the gas-phase protolysis Pt(CH3O)(MeCp)(CH3)2 + CH3OH → Pt(CH3O)2(MeCp)(CH3) + CH4 | ωB97X-D3(BJ) | ΔS_rxn at 298 K and 1 bar -34.9 J/(mol K) | zero-point vibrational energy contribution to the heat of reaction -3.9 kJ/mol